Computed values

Crystal, Space group, System, Theory, Remark, Result
low cordierite Al4Mg2Si5O18, -, "silicon-site boron, site at 0 0 0.25, multiplicity 4, Wyckoff letter a", r2SCAN with HSE06 band edges, further charges may be stable, zero phonon line (electron capture at charge 0) 3.91 eV; relaxation energy (electron capture at charge 0) 1.48 eV; mean phonon energy (electron capture at charge 0) 92 meV; lower bound on the Huang Rhys factor (electron capture at charge 0) 16.1; classical barrier to nonradiative capture (electron capture at charge 0) 0.99 eV; emission peak if radiative (electron capture at charge 0) 2.43 eV
Mg2NF, I4_1/amd, vacant fluorine site, r2SCAN with HSE06 band edges, -, zero phonon line (hole capture at charge 0) 2.29 eV; relaxation energy (hole capture at charge 0) 0.86 eV; mean phonon energy (hole capture at charge 0) 54 meV; lower bound on the Huang Rhys factor (hole capture at charge 0) 16.0; classical barrier to nonradiative capture (hole capture at charge 0) 0.60 eV; emission peak if radiative (hole capture at charge 0) 1.43 eV
Al2CuAgTe4, I-42m, copper-site cobalt, r2SCAN+rVV10 with HSE06 band edges, further charges may be stable, zero phonon line (electron capture at charge +1) 0.96 eV; relaxation energy (electron capture at charge +1) 0.34 eV; mean phonon energy (electron capture at charge +1) 14 meV; lower bound on the Huang Rhys factor (electron capture at charge +1) 24.1; classical barrier to nonradiative capture (electron capture at charge +1) 0.29 eV; emission peak if radiative (electron capture at charge +1) 0.62 eV
La3BO3N2, Pnma, "vacant lanthanum site, direct coordinates 0.13 0.25 0.73, Wyckoff symbol 4c", r2SCAN with HSE06 band edges, -, zero phonon line (electron capture at charge -2) 1.06 eV; relaxation energy (electron capture at charge -2) 0.84 eV; mean phonon energy (electron capture at charge -2) 69 meV; lower bound on the Huang Rhys factor (electron capture at charge -2) 12.1; classical barrier to nonradiative capture (electron capture at charge -2) 0.01 eV
Be2GeSiP4, I-4, silicon-site arsenic, r2SCAN with HSE06 band edges, -, zero phonon line (hole capture at charge 0) 1.41 eV; relaxation energy (hole capture at charge 0) 0.18 eV; mean phonon energy (hole capture at charge 0) 42 meV; lower bound on the Huang Rhys factor (hole capture at charge 0) 4.2; classical barrier to nonradiative capture (hole capture at charge 0) 2.14 eV; emission peak if radiative (hole capture at charge 0) 1.23 eV
PbSb2O6-type calcium metaantimonate, -, calcium-site lithium, r2SCAN with HSE06 band edges, -, zero phonon line (electron capture at charge 0) 3.40 eV; relaxation energy (electron capture at charge 0) 1.22 eV; mean phonon energy (electron capture at charge 0) 58 meV; lower bound on the Huang Rhys factor (electron capture at charge 0) 21.0; classical barrier to nonradiative capture (electron capture at charge 0) 0.97 eV; emission peak if radiative (electron capture at charge 0) 2.18 eV
2H-WS2, P63/mmc, S vacancy, DD-RSH-CAM, -, zero phonon line (hole capture at charge -1) 1.19 eV; relaxation energy (hole capture at charge -1) 0.10 eV; mean phonon energy (hole capture at charge -1) 24 meV; lower bound on the Huang Rhys factor (hole capture at charge -1) 4.0; classical barrier to nonradiative capture (hole capture at charge -1) 3.08 eV; emission peak if radiative (hole capture at charge -1) 1.09 eV
zinc selenide, -, zinc-site molybdenum, HSE06, -, zero phonon line (electron capture at charge +2) 1.62 eV; relaxation energy (electron capture at charge +2) 0.40 eV; mean phonon energy (electron capture at charge +2) 21 meV; lower bound on the Huang Rhys factor (electron capture at charge +2) 18.8; classical barrier to nonradiative capture (electron capture at charge +2) 0.92 eV; emission peak if radiative (electron capture at charge +2) 1.22 eV
Ba2LaSbO6, R-3, F on O's site, r2SCAN with HSE06 band edges, -, zero phonon line (hole capture at charge -1) 3.63 eV; relaxation energy (hole capture at charge -1) 1.37 eV; mean phonon energy (hole capture at charge -1) 53 meV; lower bound on the Huang Rhys factor (hole capture at charge -1) 25.9; classical barrier to nonradiative capture (hole capture at charge -1) 0.93 eV; emission peak if radiative (hole capture at charge -1) 2.26 eV
lead tetraborate, Pmn2_1, "oxygen-site chlorine, site at 0 0.76 0.39, multiplicity 2, Wyckoff letter a", r2SCAN with HSE06 band edges, further charges may be stable, zero phonon line (hole capture at charge 0) 5.17 eV; relaxation energy (hole capture at charge 0) 1.12 eV; mean phonon energy (hole capture at charge 0) 68 meV; lower bound on the Huang Rhys factor (hole capture at charge 0) 16.4; classical barrier to nonradiative capture (hole capture at charge 0) 3.68 eV; emission peak if radiative (hole capture at charge 0) 4.05 eV
indium gallium zinc oxide, R3m, silver at an interstitial site, r2SCAN with HSE06 band edges, -, zero phonon line (electron capture at charge +2) 2.11 eV; relaxation energy (electron capture at charge +2) 0.81 eV; mean phonon energy (electron capture at charge +2) 55 meV; lower bound on the Huang Rhys factor (electron capture at charge +2) 14.7; classical barrier to nonradiative capture (electron capture at charge +2) 0.52 eV; emission peak if radiative (electron capture at charge +2) 1.30 eV
barium magnesium carbonate, R-3c, oxygen-site chlorine, r2SCAN with HSE06 band edges, further charges may be stable, zero phonon line (hole capture at charge 0) 3.49 eV; relaxation energy (hole capture at charge 0) 2.78 eV; mean phonon energy (hole capture at charge 0) 65 meV; lower bound on the Huang Rhys factor (hole capture at charge 0) 42.7; classical barrier to nonradiative capture (hole capture at charge 0) 0.05 eV